Within transition-state theory on rev-vdW-DF2//r2SCAN+rVV10, the reaction Hf(NMe2)4 → C8H23HfN4* + H* (by C-H scission; Hf(NMe2)4 = tetrakis(dimethylamido)hafnium) at a full inhibitor layer of trichloro(propyl)silane (bound by Si(nPr)Cl3 → SiC3H7Cl* + 2 Cl*; 1.3 per nm²) on bare Ru(0001) surface (1.57 nm² supercell, gas pressure 10 Pa) (remark: not checked against measurements; with estimated vibrations) is found to have an Arrhenius E_a of the reaction from the adsorbed state at 250 °C of 0.39 eV, a base-10 logarithm of the unimolecular rate constant from the adsorbed state in s⁻¹ at 250 °C of 9.3, a log10 of the rate constant of the reverse reaction in s⁻¹ at 250 °C of 5.4 and a log10 of the reaction probability per surface collision at 250 °C of -0.7. The reaction RuO2(OH)(μ-O)* + H2 → RuHO(OH)2(μ-O)* on methylated amorphous SiO2 (a model of SiOCH), with 2.8 Si-CH3 and 1.4 OH per nm², carrying the product of C-H* + RuO4 → C-(RuO4·H)* (1.45 nm² supercell, gas pressure 10 Pa) was studied in transition-state theory on rev-vdW-DF2//r2SCAN+rVV10 (remark: not checked against measurements; one patch of a glass that a learned potential made; the slab may have a lower form), where its Arrhenius E_a of the reaction from the adsorbed state at 250 °C equals 1.10 eV, its base-10 logarithm of the unimolecular rate constant from the adsorbed state in s⁻¹ at 250 °C equals 0.0, its log10 of the rate constant of the reverse reaction in s⁻¹ at 250 °C equals -2.4 and its log10 of the site-normalised forward rate (s⁻¹) at 250 °C, reverse step neglected equals -8.3. The reaction Ge-H* + Ge2H6 → Ge-GeH2(GeH3)* + H2 on H-terminated Si0.5Ge0.5(100)-(2×1) (one H per dimer atom) (1.22 nm² supercell, gas pressure 10 Pa) was studied in transition-state theory on ωB97M-V//r2SCAN+rVV10 (remark: r2SCAN+rVV10 missed its lab check on sticking probabilities; a lower path may exist; one random arrangement of the alloy), where its Arrhenius E_a of the reaction from the adsorbed state at 250 °C equals 2.28 eV, its base-10 logarithm of the unimolecular rate constant from the adsorbed state in s⁻¹ at 250 °C equals -9.6, its log10 of the rate constant of the reverse reaction in s⁻¹ at 250 °C equals -13.7 and its log10 of the reaction probability per surface collision at 250 °C equals -21.5. The reaction O-H* + MoO2Cl2 → O-MoO2Cl* + HCl at a full inhibitor layer of (dimethylamino)trimethylsilane (bound by SiMe3(NMe2) + H* → SiC3H9* + C2H7N; 2.7 per nm²), less one molecule per cell, on amorphous Al2O3 surface bearing 7.2 OH groups per nm² (1.11 nm² supercell, gas pressure 10 Pa) was studied in transition-state theory on HSE06-D3(BJ)//r2SCAN+rVV10 (remark: not checked against measurements; one patch of a glass that a learned potential made; the slab has a lower form; with estimated vibrations), where its Arrhenius E_a of the reaction from the adsorbed state at 400 °C equals 0.73 eV, its base-10 logarithm of the unimolecular rate constant from the adsorbed state in s⁻¹ at 400 °C equals 7.7, its log10 of the rate constant of the reverse reaction in s⁻¹ at 400 °C equals 9.9, its common logarithm of k_des in s⁻¹ for the volatile product at 400 °C equals 13.0 and its log10 of the reaction probability per surface collision at 400 °C equals 0.0. The reaction N-H* + Hf(MeCp)2Me2 → N-Hf(MeCp)2Me* + CH4 (Hf(MeCp)2Me2 = dimethylbis(methylcyclopentadienyl)hafnium) on a-Si3N4 with 4.3 NH2/nm² and 4.3 NH/nm² (2.33 nm² supercell, gas pressure 10 Pa) was studied in transition-state theory on HSE06-D3(BJ)//r2SCAN+rVV10 (remark: r2SCAN+rVV10 missed its lab check on sticking probabilities; its edge-sharing tetrahedra may be unusually reactive; one patch of a glass that a learned potential made; the slab has a lower form), where its Arrhenius E_a of the reaction from the adsorbed state at 250 °C equals 0.92 eV, its base-10 logarithm of the unimolecular rate constant from the adsorbed state in s⁻¹ at 250 °C equals 1.9, its log10 of the rate constant of the reverse reaction in s⁻¹ at 250 °C equals -12.4 and its log10 of the reaction probability per surface collision at 250 °C equals -7.4. Within transition-state theory on optB88-vdW//r2SCAN+rVV10, the reaction O-H* + SiMe3(NMe2) → O-SiMe3* + HNMe2 (SiMe3(NMe2) = (dimethylamino)trimethylsilane) on OH/4H-SiC(0001) (one OH on every first-layer Si) (0.98 nm² supercell, gas pressure 10 Pa) (remark: r2SCAN+rVV10 missed its lab check on sticking probabilities; a higher saddle may lie on the way; on the hexagonally stacked one of this polytype's two terraces) is found to have an Arrhenius E_a of the reaction from the adsorbed state at 250 °C of 1.72 eV, a base-10 logarithm of the unimolecular rate constant from the adsorbed state in s⁻¹ at 250 °C of -8.0, a log10 of the rate constant of the reverse reaction in s⁻¹ at 250 °C of -8.5 and a log10 of the reaction probability per surface collision at 250 °C of -19.4. Within transition-state theory on r2SCAN+rVV10, the reaction MoOF4 → MoOF3* + F* at a full inhibitor layer of bis(dimethylamino)dimethylsilane (bound by SiMe2(NMe2)2 → SiC4H12N* + C2H6N*; 1.1 per nm²) on bare TiN(100) (1.78 nm² cell, gas at 10 Pa) (remark: not checked against measurements; its electronic state is in doubt; with estimated vibrations) is found to have an Arrhenius E_a of the reaction from the adsorbed state at 400 °C of 1.30 eV, a lg(A/s⁻¹) for the forward reaction of the adsorbed reactant, T = 400 °C of 13.2, a base-10 logarithm of the unimolecular rate constant from the adsorbed state in s⁻¹ at 400 °C of 3.5, a log10 of the rate constant of the reverse reaction in s⁻¹ at 400 °C of 4.8 and a log10 of the site-normalised forward rate (s⁻¹) at 400 °C, reverse step neglected of 3.4. Within transition-state theory on ωB97M-V//r2SCAN+rVV10, the reaction OH* + HexSH → C6H13S* + H2O (HexSH = hexanethiol) on amorphous HfO2 with 6.7 OH per nm² (1.19 nm² cell, gas at 10 Pa) (remark: r2SCAN+rVV10 missed its lab check on sticking probabilities; a higher saddle may lie on the way; an approximate top, which may be no true saddle; one patch of a glass that a learned potential made) is found to have an Arrhenius E_a of the reaction from the adsorbed state at 250 °C of 0.51 eV, a base-10 logarithm of the unimolecular rate constant from the adsorbed state in s⁻¹ at 250 °C of 7.5, a log10 of the rate constant of the reverse reaction in s⁻¹ at 250 °C of 8.6 and a log10 of the reaction probability per surface collision at 250 °C of 0.0.